{"compound": "ZrSnS4", "space_group": "Pc", "method": "r2SCAN", "formation energy [eV per atom]": -0.99}
{"compound": "NaBaZrBiO₆", "space_group": "F4̄3m", "system": "+0.5% biaxial strain in the (001) plane", "method": "RPBE", "calculated band gap [eV]": 1.51}
{"compound": "Cs₃BrI₂", "space_group": "P4/mmm", "method": "GW (G0W0@PBE)", "calculated band gap [eV]": 5.97}
{"compound": "ordered Ge₀.₇₅Si₀.₂₅", "space_group": "R3̄m", "system": "+2% biaxial strain in the (0001) plane", "method": "rev-vdW-DF2", "energy relative to the unstrained cell [meV/atom]": 8.713, "mean in-plane stress, positive in tension [GPa]": 2.878}
{"compound": "NiSi2", "space_group": "Fm-3m", "method": "WC", "density of states within about 0.2 eV of the Fermi level [states/eV per atom]": 0.305, "mean Fermi velocity [10⁵ m/s]": 6.832}
{"compound": "ordered GaTe₀.₅Se₀.₅", "space_group": "R3m", "method": "PBE+D3(BJ)", "lowest optical phonon at the zone centre (negative if imaginary) [cm⁻¹]": 50.48}
{"compound": "ordered Al₀.₅Ga₀.₅P₀.₅As₀.₅", "space_group": "Pmc2₁", "method": "PBE+D3(BJ)", "hole mass (harmonic mean over directions) [m_e]": 0.269}
{"compound": "SiC", "space_group": "P6̄m2", "system": "+3.6% biaxial strain in the (0001) plane", "method": "LDA", "lowest optical phonon at the zone centre (negative if imaginary) [cm⁻¹]": 70.22}